Calculated properties

Calculations on Mg2HgZnSe4 (space group I-42m) with r²SCAN and r²SCAN+rVV10 yield a clamped-ion dielectric permittivity ε(∞) of 5.93, an ε_ion of 4.07, a refractive index of 2.44, a n_max − n_min of 0.089, a below-gap reflectance of 0.175 and an electronic polarizability α_e of 30.6 Å³ per formula unit.
With r2SCAN, we obtain for Ca4ZnO5 (space group I4) a clamped-ion dielectric permittivity ε(∞) of 3.77, an ε_ion of 18.0, a refractive index of 1.94, a n_max − n_min of 0.011, a below-gap reflectance of 0.103 and an electronic polarizability α_e of 14.9 Å³ per formula unit.
Calculations on Ba2Se3S (space group P1) with r²SCAN and r²SCAN+rVV10 yield a clamped-ion dielectric permittivity ε(∞) of 6.08, an ε_ion of 4.39, a refractive index of 2.47, a n_max − n_min of 0.880, a below-gap reflectance of 0.179 and an electronic polarizability α_e of 28.9 Å³ per formula unit.
Calculations on kieserite-type ZnSeO4·H2O with HSE06 yield a clamped-ion dielectric permittivity ε(∞) of 2.81, a refractive index of 1.68, a n_max − n_min of 0.091, a below-gap reflectance of 0.064 and an electronic polarizability α_e of 8.65 Å³ per formula unit.
With HSE06, we obtain for LuY15O24 (space group C2) a clamped-ion dielectric permittivity ε(∞) of 3.55, a refractive index of 1.89, a n_max − n_min of 0.001, a below-gap reflectance of 0.094 and an electronic polarizability α_e of 65.3 Å³ per formula unit.
With HSE06, we obtain for MnPd3O8 (space group R-3m) a clamped-ion dielectric permittivity ε(∞) of 6.99, a refractive index of 2.64, a n_max − n_min of 0.208, a below-gap reflectance of 0.203 and an electronic polarizability α_e of 23.8 Å³ per formula unit.
Calculations on Co3CrSe4 (space group P-43m) with r²SCAN+U and HSE06 yield a clamped-ion dielectric permittivity ε(∞) of 8.22, an ε_ion of 4.62, a refractive index of 2.87, a n_max − n_min of 0.610, a below-gap reflectance of 0.233 and an electronic polarizability α_e of 31.3 Å³ per formula unit.
Calculations on ZnIn2Te3S (space group P1) with r²SCAN and r²SCAN+rVV10 yield a clamped-ion dielectric permittivity ε(∞) of 8.08, an ε_ion of 3.24, a refractive index of 2.84, a n_max − n_min of 0.158, a below-gap reflectance of 0.230 and an electronic polarizability α_e of 36.4 Å³ per formula unit.
With r²SCAN and r²SCAN+rVV10, we obtain for Sr4Te3Se (space group P2/c) a clamped-ion dielectric permittivity ε(∞) of 5.23, an ε_ion of 5.26, a refractive index of 2.29, a n_max − n_min of 0.002, a below-gap reflectance of 0.153 and an electronic polarizability α_e of 39.5 Å³ per formula unit.
Calculations on Rb2NaErF6 (space group Fm-3m) with r2SCAN (remark: has imaginary modes) yield a clamped-ion dielectric permittivity ε(∞) of 2.06, an ε_ion of 7.63, a refractive index of 1.44, a n_max − n_min of 0.000, a below-gap reflectance of 0.032 and an electronic polarizability α_e of 10.5 Å³ per formula unit.
Calculations on Y3ReO7 (space group C222_1) with HSE06 yield a clamped-ion dielectric permittivity ε(∞) of 4.34, a refractive index of 2.08, a n_max − n_min of 0.023, a below-gap reflectance of 0.123 and an electronic polarizability α_e of 18.2 Å³ per formula unit.
Calculations on SrCa3Mn2O8 (space group P4mm) with HSE06 yield a clamped-ion dielectric permittivity ε(∞) of 4.95, a refractive index of 2.22, a n_max − n_min of 0.046, a below-gap reflectance of 0.144 and an electronic polarizability α_e of 22.5 Å³ per formula unit.
With r²SCAN and r²SCAN+rVV10, we obtain for AsO2 (space group Pnma) a clamped-ion dielectric permittivity ε(∞) of 3.51, an ε_ion of 6.06, a refractive index of 1.87, a n_max − n_min of 0.111, a below-gap reflectance of 0.092 and an electronic polarizability α_e of 4.37 Å³ per formula unit.
With HSE06, we obtain for Li2O2 (space group P-6m2) a clamped-ion dielectric permittivity ε(∞) of 2.67, a refractive index of 1.63, a n_max − n_min of 0.285, a below-gap reflectance of 0.058 and an electronic polarizability α_e of 2.79 Å³ per formula unit.
With HSE06, we obtain for La2P3N7 (space group C2/c) a clamped-ion dielectric permittivity ε(∞) of 4.93, a refractive index of 2.22, a n_max − n_min of 0.056, a below-gap reflectance of 0.143 and an electronic polarizability α_e of 20.1 Å³ per formula unit.
With r2SCAN, we obtain for Ba7Cl2F12 (space group P-6) a clamped-ion dielectric permittivity ε(∞) of 2.57, an ε_ion of 7.26, a refractive index of 1.60, a n_max − n_min of 0.004, a below-gap reflectance of 0.054 and an electronic polarizability α_e of 33.5 Å³ per formula unit.
With r²SCAN+U and HSE06, we obtain for Co2In2O7 (space group I4_1/amd) a clamped-ion dielectric permittivity ε(∞) of 8.14, an ε_ion of 10.5, a refractive index of 2.85, a n_max − n_min of 0.066, a below-gap reflectance of 0.231 and an electronic polarizability α_e of 18.8 Å³ per formula unit.
With HSE06, we obtain for AgCuGeF6 (space group P-31c) a clamped-ion dielectric permittivity ε(∞) of 2.29, a refractive index of 1.51, a n_max − n_min of 0.035, a below-gap reflectance of 0.042 and an electronic polarizability α_e of 8.96 Å³ per formula unit.
Calculations on SrCuN (space group Pnma) with r2SCAN yield a clamped-ion dielectric permittivity ε(∞) of 9.00, an ε_ion of 6.64, a refractive index of 3.00, a n_max − n_min of 0.321, a below-gap reflectance of 0.250 and an electronic polarizability α_e of 9.25 Å³ per formula unit.
With r2SCAN, we obtain for ThAgPO (space group P4/nmm) a clamped-ion dielectric permittivity ε(∞) of 12.8, an ε_ion of 27.2, a refractive index of 3.58, a n_max − n_min of 0.620, a below-gap reflectance of 0.318 and an electronic polarizability α_e of 13.3 Å³ per formula unit.
With r2SCAN, we obtain for pyrochlore Sc2Si2O7 (space group Fd-3m) (remark: has imaginary modes) a clamped-ion dielectric permittivity ε(∞) of 4.11, a refractive index of 2.03, a n_max − n_min of 0.000, a below-gap reflectance of 0.115, an electronic polarizability α_e of 12.2 Å³ per formula unit and a max. polar LO freq. of 881 cm^-1. In the lab, Sc2Si2O7 (C2/m) shows a refractive index of 1.803 (at 589 nm, greatest principal value).
Calculations on MnCrO3 (space group P-1) with HSE06 yield a clamped-ion dielectric permittivity ε(∞) of 5.58, a refractive index of 2.36, a n_max − n_min of 0.273, a below-gap reflectance of 0.164 and an electronic polarizability α_e of 7.23 Å³ per formula unit.
With r2SCAN, we obtain for CaSnO3 (space group R-3c) (remark: has imaginary modes) a clamped-ion dielectric permittivity ε(∞) of 3.89, a refractive index of 1.97, a n_max − n_min of 0.037, a below-gap reflectance of 0.107, an electronic polarizability α_e of 7.34 Å³ per formula unit and a max. polar LO freq. of 754 cm^-1.
With HSE06, we obtain for C8H6CdClN3O3S (space group P2_1) a clamped-ion dielectric permittivity ε(∞) of 2.86, a refractive index of 1.69, a n_max − n_min of 0.200, a below-gap reflectance of 0.066 and an electronic polarizability α_e of 23.7 Å³ per formula unit.
Calculations on Sr3CoIrO6 (space group C2/c) with r²SCAN+U and HSE06 yield a clamped-ion dielectric permittivity ε(∞) of 4.40, an ε_ion of 8.12, a refractive index of 2.10, a n_max − n_min of 0.248, a below-gap reflectance of 0.126 and an electronic polarizability α_e of 18.9 Å³ per formula unit.
With HSE06, we obtain for SrLaAgSeS2 (space group Cmcm) a clamped-ion dielectric permittivity ε(∞) of 5.59, a refractive index of 2.36, a n_max − n_min of 0.153, a below-gap reflectance of 0.164 and an electronic polarizability α_e of 22.4 Å³ per formula unit.
Calculations on Pr2Ti2O5S2 (space group I4/mmm) with r2SCAN yield a clamped-ion dielectric permittivity ε(∞) of 6.20, a refractive index of 2.49, a n_max − n_min of 0.015, a below-gap reflectance of 0.182, an electronic polarizability α_e of 26.5 Å³ per formula unit and a max. polar LO freq. of 1027 cm^-1.
Calculations on NbSbF10 (space group P-1) with HSE06 yield a clamped-ion dielectric permittivity ε(∞) of 2.11, a refractive index of 1.45, a n_max − n_min of 0.017, a below-gap reflectance of 0.034 and an electronic polarizability α_e of 11.0 Å³ per formula unit.
With r²SCAN and r²SCAN+rVV10, we obtain for La3CuSnSe7 (space group P6_3) a clamped-ion dielectric permittivity ε(∞) of 8.10, an ε_ion of 8.65, a refractive index of 2.85, a n_max − n_min of 0.032, a below-gap reflectance of 0.230 and an electronic polarizability α_e of 52.7 Å³ per formula unit.
With HSE06, we obtain for CoSeO3·H2O (space group P2_1/c) a clamped-ion dielectric permittivity ε(∞) of 3.13, a refractive index of 1.77, a n_max − n_min of 0.151, a below-gap reflectance of 0.077 and an electronic polarizability α_e of 8.56 Å³ per formula unit.
Calculations on Cs2Te5 (space group Cmcm) with r²SCAN and r²SCAN+rVV10 yield a clamped-ion dielectric permittivity ε(∞) of 9.85, an ε_ion of 8.03, a refractive index of 3.14, a n_max − n_min of 0.673, a below-gap reflectance of 0.267 and an electronic polarizability α_e of 52.1 Å³ per formula unit.
Calculations on BaTiTeO6 (space group P312) with HSE06 yield a clamped-ion dielectric permittivity ε(∞) of 3.50, a refractive index of 1.87, a n_max − n_min of 0.223, a below-gap reflectance of 0.092 and an electronic polarizability α_e of 14.8 Å³ per formula unit.